Compound	Space group	Case	Theory	Remark	Substitution energy [eV]
monoclinic yttrium(III) oxide	No. 12	Se_O center (site 5 of 5), 1 out of 18	DFT (r2SCAN)	-	4.48
potassium niobium oxide	No. 6	La_K center, 1 out of 6	rVV10	doubtful: it includes the strain energy of another functional's geometry	-3.07
L12 Ru₃Nb	-	Zr_Ru center, 1 out of 24	r²SCAN+rVV10	doubtful	0.22
LaCuO3	R-3c	Ge substituting for Cu, 1 in 8	PET-MAD-S 1.6 (machine-learned potential)	-	-3.36